Calculated properties

orthorhombic sodium tetrafluoroborate by r²SCAN -> electron effective mass me* along the c direction 0.63 mₑ, effective electron mass in the b direction 0.64 mₑ, electron mass parallel to the a-axis 0.64 mₑ
Ba2Zn2(PO4)2(TeO3) (space group P21/c) by r²SCAN -> density-of-states mass of conduction electrons 9.4 mₑ, effective conduction band density of states (300 K) 7.2e+20 per cm³, energy separation between the two lowest conduction bands 0.00 eV, effective hole mass 6.7 mₑ, hole DOS effective mass 8.6 mₑ, VB effective density of states at room temperature 6.3e+20 per cm³
LaAuAl₃ (space group I4mm) by r²SCAN -> C11 156 GPa, C12 44.7 GPa, C13 69.0 GPa, C33 150 GPa, C44 62.6 GPa, C66 55.2 GPa
Sr₂PtO₃ (space group Immm) by r²SCAN -> volume 15.2 Å3/atom
C₁₆H₁₄BaO₈ (space group C2/c) by r2SCAN+rVV10 -> pressure derivative of the band gap -137 meV/GPa, calculated dE_g/d ln V 1.73 eV, calculated change in the smallest direct energy gap per unit volumetric strain 1.45 eV, B 12.6 GPa
Ca₂SnGeN₄ (space group Pmn2₁) by r²SCAN -> average Bader volume per Ca atom 13.3 Å^3, average Bader volume per Sn atom 15.2 Å^3, average Bader volume per Ge atom 9.6 Å^3, average Bader volume per N atom 17.5 Å^3
Ba2LaF8 (space group I4/mmm) by r²SCAN -> D(EF) 0.50 per eV per atom
Cu₂InCrO₄ (space group P3̄m1) by r2SCAN+U -> distance between the nearest copper and oxygen atoms 1.82 Å, distance between the nearest chromium and oxygen atoms 2.04 Å, distance between the nearest indium and oxygen atoms 2.14 Å
Ca₂Ni₄Sn₃Ge (space group P4̄m2) by r²SCAN -> mean Bader effective charge QB of Ca 1.41 e, mean Bader effective charge QB of Ni -0.54 e, mean Bader effective charge QB of Sn -0.11 e, mean Bader effective charge QB of Ge -0.32 e
ScGaTeO₆ (space group P3̄1c) by r²SCAN -> density-of-states mass of conduction electrons 2.8 mₑ, effective conduction band density of states (300 K) 1.1e+20 per cm³, energy separation between the two lowest conduction bands 0.50 eV, effective hole mass 4.1 mₑ, hole DOS effective mass 17 mₑ, VB effective density of states at room temperature 1.7e+21 per cm³
Li4HfS4 (space group C2/m) by r²SCAN -> electric field gradient Vzz at Hf -11.5 ×10²¹ V/m², electric field gradient asymmetry η at the hafnium nucleus 0.15, abs(CQ) for Hf 935 MHz, highest pure quadrupole resonance frequency of hafnium 200 MHz
YSc2CBi (space group P4/mmm) by r²SCAN -> mean Bader effective charge QB of Y 1.54 e, mean Bader effective charge QB of Sc 1.46 e, mean Bader effective charge QB of C -2.43 e, mean Bader effective charge QB of Bi -2.03 e